When Ti5Zr (space group Amm2) is calculated with r2SCAN meta-GGA, the formation energy per atom is 0.04 eV/atom.
We ran DFT (PBEsol) on Ca3MgGa16 (space group Pm) and found that its volume is 19.7 Å^3/atom.
When Pd2Ge (space group P4/nmm) (-1.2% biaxial strain in the (001) plane) is calculated with DFT (PBEsol), the volume is 14.9 Å^3/atom.
We ran MS-PBEl on PtSbS (space group P213) and found that its R(589 nm) is 40.37 %, its RI at 589 nm is 3.535, its k (589 nm) is 1.774, its RI at 193 nm is 1.904 and its k (193 nm) is 2.183.
When ZrRuFeAl (space group F-43m) is calculated with TM, the density of states within about 0.2 eV of the Fermi energy is 0.977 states/eV per atom, the average band velocity magnitude at EF is 2.504 10⁵ m/s, the spin polarization near the Fermi level is -61.55 % and the max. atomic spin moment ms is 0.723 μB.
When VFe3 (space group I4/mmm) is calculated with LDA+SOC (remark: doubtful), the magnetic moment is 1.33 μB/atom.
When Sn5SSe5Te4 (space group P3m1) is calculated with r2SCAN+D3(BJ), the density of states within about 0.4 eV of the Fermi energy is 0.233 states/eV per atom.
When Mg4ZnS5 (space group R-3m) (on the lattice of Mg4ZnSe5) is calculated with r2SCAN meta-GGA, the calculated energy band gap is 2.10 eV.
When Li7Ag2 (space group P-31m) is calculated with DFT (PBEsol), the density of states within about 0.2 eV of the Fermi energy is 0.354 states/eV per atom.
We ran MACE-MPA-0 (machine-learned potential) on Ti2Nb3CrN6 (space group P3m1) and found that its elastic stiffness constant C44 is 166.9 GPa, its Poisson's ratio (Hill) is 0.325, its polycrystalline longitudinal elastic wave velocity vl is 7.812 km/s, its polycrystalline shear wave velocity is 3.979 km/s and its Debye temperature from elastic constants is 615.3 K.
We ran HSE12 on La3MnAlS7 (space group P63) (spins ferromagnetic) and found that its calculated energy band gap is 3.12 eV.
We ran PBEsol+SOC on Fe3Mn2 (space group I4/mmm) and found that its density of states within about 0.2 eV of the Fermi energy is 1.256 states/eV per atom, its max. atomic spin moment ms is 2.130 μB and its largest magnitude of the atomic orbital moment μL is 0.045 μB.
We ran DFT (PBEsol) on TiFe5 (space group F-43m) and found that its bulk modulus B is 188 GPa.
When Ir2NbVO8 (space group Pmmm) is calculated with BLYP, the density of states within about 0.4 eV of the Fermi energy is 0.492 states/eV per atom, the spin polarization near the Fermi level is 25.78 % and the max. atomic spin moment ms is 0.899 μB.
When In4NAs3 (space group P3m1) (+1% uniaxial strain along [0001]) is calculated with r2SCAN+rVV10, the volume is 24.8 Å^3/atom.
We ran DFT (PBEsol) on IrRh2Fe3Cu2 (space group Fmmm) and found that its magnetic moment is 1.27 μB/atom.